Simulation summary

When AlHCl2* dissociation to AlCl2* + H* at the (111) surface of rhodium is calculated with harmonic transition-state theory on r²SCAN+rVV10//rev-vdW-DF2 (remark: the same calculation in rev-vdW-DF2 missed its lab check on barriers; the slab's lower magnetic state isn't used), the log10 of the reverse rate coefficient in s⁻¹ per surface site at 300 °C, for unit coverages of the reacting species is 13.0 and the log10 of the probability of reaction per surface impingement from the gas at 300 °C is 0.0. We ran LAK on Hg4Pt (space group No. 229) (r2SCAN-relaxed structure) and found that its ρ₀λ product (constant mean free path approximation) is 32.9 ×10⁻¹⁶ Ω m². When the reaction Si2H6(g) → Si2H5* + H* (dissociative adsorption) at the two atoms of one dimer (bare Si and bare Si) on otherwise Cl-covered Si(001)-2×1 (2.36 nm² cell) is calculated with rev-vdW-DF2//r²SCAN+rVV10 (remark: not checked against measurements), the reactant adsorption energy (negative if bound) is -0.69 eV and the E_rxn (product vs. separated reactants) is -2.25 eV. We ran r²SCAN on a substitutional W impurity (WC) in cubic diamond (carbon) (neutral charge state, spin magnetic moment 2 μB) and found that its W-C bond length (4 nearest C atoms) is 1.87 Å and its W–C bond-stretching stiffness for each of the 4 C atoms closest to W is 35.8 eV/Å². When CH2CC* dissociation into CH2C* and C* on Ru(0001) is calculated with optB88-vdW//rev-vdW-DF2 (remark: the same calculation in rev-vdW-DF2 missed its lab check), the barrier height from the adsorbed reactant to the transition state is 1.03 eV. We ran r²SCAN on Si on In's site next to interstitial H in bixbyite In2O3 (space group Ia-3) (charge +2, on the In site with 6 O at 2.13 to 2.23 Å) and found that its O Bader charge (one atom, 1.0 Å from the defect center) is -1.33 e, its O Bader charge (one atom, 2.0 Å from the defect center) is -1.49 e, its average partial charge from Bader analysis of 2 oxygen atoms 2.2 Å away from the defect center is -1.48 e, its average partial charge from Bader analysis of 2 indium atoms 2.3 Å away from the defect center is 1.94 e, its In Bader charge (one atom, 2.4 Å from the defect center) is 1.94 e and its O Bader charge (one atom, 3.3 Å from the defect center) is -1.30 e. When CH3(ads) on TiN(111) with NH termination, one NH on every next nitrogen lattice site (coverage 1.08 per nm², reacted: CH4 (with H from the surface, unbound)) is calculated with RPBE (remark: not checked against measurements; an idealized termination; other products may be lower), the reactive adsorption energy relative to the gas-phase molecule (negative = exothermic) is -1.94 eV. When the reaction [C4H7O2]* + Ru(EtCp)2 → EtCp* + [C4H7O2]Ru(EtCp) (Ru(EtCp)2 = bis(ethylcyclopentadienyl)ruthenium) at a full inhibitor layer of butanoic acid (bound by nPrCOOH + OH* → C4H7O2* + H2O; 3.4 per nm²), less one molecule per cell, on amorphous SiO2 surface with an OH density of 4.1 nm⁻² (1.45 nm² surface unit cell, gas-phase pressure of 10 Pa) is calculated with transition-state theory on rev-vdW-DF2//r²SCAN+rVV10 (remark: not checked against measurements; from a constrained structure, not a true saddle; one patch of a glass that a learned potential made; the slab has a lower form; with estimated vibrations), the log₁₀ of the net reaction rate per surface site (s⁻¹) at 150 °C, side reactions ignored is -43.8, the log₁₀ of the net reaction rate per surface site (s⁻¹) at 250 °C, side reactions ignored is -36.1 and the log₁₀ of the net reaction rate per surface site (s⁻¹) at 350 °C, side reactions ignored is -30.8. When an In atom (bonded to 5 O; 2.52 Å from the defect) at interstitial H (charge -1; as a hydroxyl; nearest metals In at 2.5 Å, In at 2.7 Å, Ga at 2.9 Å, In at 3.0 Å and Ga at 3.0 Å) in InGaZnO4 in a low-density amorphous state at 5.53 g/cm³ is calculated with r²SCAN (remark: such values missed their lab check, which had only other elements; a learned potential made the glass; it may ionize in a larger cell; metals trap two of the electrons, and in HSE06 such forms are almost never as stable as charge +1; the sign means little, as η is near 1), the indium-115 quadrupolar coupling C_Q is -216 MHz and the electric field gradient asymmetry parameter is 0.91. When S on O's site in HfSiO4 (space group I41/amd) is calculated with G₀W₀@r²SCAN + r²SCAN relaxation energies (remark: an unsure finite-size correction; the host's gap may be too narrow; not converged with the cell's size; not checked against measurements), the trap level Et − Ev (+4/+2) is 1.41 eV. When gaseous Co(CO)2(NO)(SMe2) is calculated with PBE0-D3(BJ), the distance from the central Co to the ligand C atom is 1.791 Å, the distance from the central Co to the ligand N atom is 1.671 Å, the distance from the central Co to the ligand S atom is 2.281 Å, the intrinsic atomic orbital charge on the central Co is 0.65 e and the q_Bader(Co), central atom is 0.70 e. When the surface reaction cyclo[CH2CH2CH2CH2CH2CH2](ads) → cyclo[CH2CH2CH2CH2CH2CH](ads) + H(ads) on Cu(111) is calculated with rev-vdW-DF2, the C-H separation at the saddle point for the dissociating bond is 1.94 Å, the TS imaginary mode frequency with a frozen slab (absolute value) is 568 cm-1, the Q_ads^TS (Bader, net) is -0.17 e and the E_ZPE(TS) − E_ZPE(IS) is -0.18 eV.